Ti8C3N4 in P4332, #212 by r2SCAN+rVV10 => width of the hyperbolic range of photon energy 0.00 eV, chroma C* 12, lightness L* 74, redness a* 7, yellowness b* 10, least plasma energy over polarisations 2.00 eV
Ho2MgSn2 in P4/mbm, #127 by r2SCAN+rVV10 => width of the hyperbolic range of photon energy 0.00 eV, chroma C* 3, lightness L* 76, redness a* 0.00, yellowness b* 3, least plasma energy over polarisations 2.59 eV
PrIr3Be2 in P6/mmm, #191 by DFT (r2SCAN) => width of the hyperbolic range of photon energy 0.00 eV, chroma C* 11, lightness L* 86, redness a* 2, yellowness b* 11, least plasma energy over polarisations 4.13 eV
Zr2Co3Ge4 in Cmce, #64 by DFT (r2SCAN) => width of the hyperbolic range of photon energy 0.00 eV, chroma C* 2, lightness L* 73, redness a* 2, yellowness b* 0.0, least plasma energy over polarisations 1.89 eV
ScAu2Al in Fm-3m, #225 by DFT (r2SCAN) => width of the hyperbolic range of photon energy 0.00 eV, chroma C* 16, lightness L* 80, redness a* 3, yellowness b* 16, least plasma energy over polarisations 6.25 eV
ThAu2Si2 in I4/mmm, #139 by DFT (r2SCAN) => width of the hyperbolic range of photon energy 0.00 eV, chroma C* 2, lightness L* 79, redness a* -2, yellowness b* 0.0, least plasma energy over polarisations 3.57 eV
C15 TbAl2 by DFT (r2SCAN) => width of the hyperbolic range of photon energy 0.00 eV, chroma C* 6, lightness L* 83.2, redness a* -2, yellowness b* 6, least plasma energy over polarisations 3.62 eV
ZrNb2C in Cmmm by DFT (r2SCAN) => width of the hyperbolic range of photon energy 0.00 eV, chroma C* 2, lightness L* 78.3, redness a* 2, yellowness b* 0.0, least plasma energy over polarisations 3.05 eV
L12 TiZn3 in Pm-3m by DFT (r2SCAN) => width of the hyperbolic range of photon energy 0.00 eV, chroma C* 11, lightness L* 71, redness a* 7, yellowness b* 8, least plasma energy over polarisations 3.85 eV
MnGaAl in Amm2, #38 by DFT (r2SCAN) => width of the hyperbolic range of photon energy 0.00 eV, chroma C* 3, lightness L* 70.5, redness a* -1, yellowness b* -3, least plasma energy over polarisations 2.01 eV
HfCoGa2 in I4mm, #107 by DFT (r2SCAN) => width of the hyperbolic range of photon energy 0.00 eV, chroma C* 1, lightness L* 76, redness a* 1, yellowness b* -1, least plasma energy over polarisations 0.94 eV
Pd4Zn in R-3m by DFT (r2SCAN) => width of the hyperbolic range of photon energy 0.00 eV, chroma C* 5, lightness L* 85, redness a* 1, yellowness b* 5, least plasma energy over polarisations 5.04 eV
Y2Mo3Si4 in P21/c, #14 by DFT (r2SCAN) => width of the hyperbolic range of photon energy 0.00 eV, chroma C* 1, lightness L* 75.1, redness a* 0.00, yellowness b* 1, least plasma energy over polarisations 1.48 eV
ordered Hf0.5Ti0.5N in R-3m, #166 by DFT (r2SCAN) => width of the hyperbolic range of photon energy 0.00 eV, chroma C* 26, lightness L* 89.4, redness a* -2, yellowness b* 26, least plasma energy over polarisations 6.43 eV
TmPtGe2 in Immm, #71 by DFT (r2SCAN) => width of the hyperbolic range of photon energy 0.00 eV, chroma C* 0.0, lightness L* 75, redness a* 0.00, yellowness b* 0.0, least plasma energy over polarisations 2.41 eV
Pb3Sn in P-4m2, #115 by r2SCAN+rVV10 => width of the hyperbolic range of photon energy 0.00 eV, chroma C* 11, lightness L* 70, redness a* 0.00, yellowness b* -11, least plasma energy over polarisations 2.97 eV
Nb8V in I4/mmm, #139 by DFT (r2SCAN) => width of the hyperbolic range of photon energy 0.00 eV, chroma C* 0.0, lightness L* 80, redness a* 0.00, yellowness b* 0.0, least plasma energy over polarisations 3.91 eV
TmMg3Au2 in P-62m, #189 by DFT (r2SCAN) => width of the hyperbolic range of photon energy 0.00 eV, chroma C* 2.7, lightness L* 86, redness a* -1, yellowness b* 3, least plasma energy over polarisations 3.15 eV
Li4Pd3 in R-3m by DFT (r2SCAN) => width of the hyperbolic range of photon energy 0.00 eV, chroma C* 5, lightness L* 79, redness a* 3, yellowness b* 4, least plasma energy over polarisations 3.72 eV
Sc2NiSi in Amm2, #38 by r2SCAN+rVV10 => width of the hyperbolic range of photon energy 0.33 eV, chroma C* 6, lightness L* 77, redness a* 3, yellowness b* 5, least plasma energy over polarisations 1.38 eV
perovskite CaRhO3 by DFT (r2SCAN) => width of the hyperbolic range of photon energy 0.00 eV, chroma C* 12, lightness L* 72, redness a* -7, yellowness b* 10, least plasma energy over polarisations 1.58 eV
Lu5Ge3 in P63/mcm by DFT (r2SCAN) => width of the hyperbolic range of photon energy 0.00 eV, chroma C* 1, lightness L* 75, redness a* 1, yellowness b* 1, least plasma energy over polarisations 1.99 eV
Y2InGe2 in P4/mbm, #127 by DFT (r2SCAN) => width of the hyperbolic range of photon energy 0.00 eV, chroma C* 6, lightness L* 77, redness a* 6, yellowness b* -1, least plasma energy over polarisations 3.43 eV
MnFeP2 in Pmc21, #26 by DFT (r2SCAN) => width of the hyperbolic range of photon energy 0.00 eV, chroma C* 5, lightness L* 75, redness a* -1, yellowness b* 4, least plasma energy over polarisations 1.57 eV
Co3Al2Si in P-3m1 by DFT (r2SCAN) => width of the hyperbolic range of photon energy 0.00 eV, chroma C* 1, lightness L* 68.8, redness a* 0.00, yellowness b* -1, least plasma energy over polarisations 5.36 eV
Ti5NbMn4 in P4/mmm, #123 by DFT (r2SCAN) => width of the hyperbolic range of photon energy 0.00 eV, chroma C* 3, lightness L* 76, redness a* 3, yellowness b* -2, least plasma energy over polarisations 1.56 eV
Ti3Al in P63/mmc, #194 by DFT (r2SCAN) => width of the hyperbolic range of photon energy 0.00 eV, chroma C* 2, lightness L* 79.4, redness a* 1, yellowness b* -1, least plasma energy over polarisations 1.65 eV
Pd3Te2Se6 in R-3 by DFT (r2SCAN) => width of the hyperbolic range of photon energy 0.00 eV, chroma C* 4, lightness L* 71.7, redness a* 1, yellowness b* 4, least plasma energy over polarisations 2.69 eV
BaPd4Ag8 in I4/mmm, #139 by DFT (r2SCAN) => width of the hyperbolic range of photon energy 0.00 eV, chroma C* 5, lightness L* 77, redness a* 3, yellowness b* 4, least plasma energy over polarisations 4.66 eV
Sr2ZnAl in R3m, #160 by DFT (r2SCAN) => width of the hyperbolic range of photon energy 0.00 eV, chroma C* 11, lightness L* 82, redness a* 2, yellowness b* 11, least plasma energy over polarisations 3.39 eV
Fe5Co4Ge in C2/m, #12 by DFT (r2SCAN) => width of the hyperbolic range of photon energy 0.00 eV, chroma C* 2, lightness L* 79, redness a* 0.00, yellowness b* 2, least plasma energy over polarisations 4.59 eV
C54 TiSi2 in Fddd, #70 by DFT (r2SCAN) => width of the hyperbolic range of photon energy 0.00 eV, chroma C* 4, lightness L* 75, redness a* -1, yellowness b* 3, least plasma energy over polarisations 5.07 eV